Within LDA, SnGe₂Si₅ (space group Pmm2, #25) (-3.6% biaxial strain in (100), no Poisson relaxation) (remark: without LO-TO splitting) is found to have a top optical phonon of 513 cm-1.